[GGA-PBEsol] In3AlGaAs5 [Cm]: shear modulus (Hill average) = 31.50 GPa, Young's modulus (Hill average) = 80.60 GPa, highest zone-centre vibration of the computed cell = 339.1 cm⁻¹, energy of mixing from In3Ga2As5 and In3Al2As5 in the Imm2 structure = 0.416 meV/atom, Poisson's ratio (Hill average) = 0.280, Vickers hardness (empirical estimate) = 4.756 GPa